DFT results

When titanium-doped HfO2 in the polar Pca2_1 phase, Ti on 6.25% of cation sites ((001) epitaxial film, biaxial strain of -1%, alloy modelled by one Hf30Ti2O64 SQS, spatially uniform switching by oxygen transit through the metal planes, via Pbcm) is calculated with DFT-LDA (remark: not checked against measurements), the energy barrier to polarisation reversal, ΔE_b is 144.5 meV per formula unit, the relative energy of the reversed state (initial state = 0, dopants not redistributed) is 0.1 meV per formula unit and the switched charge density along c divided by two (P_s) is 67.0 μC cm⁻².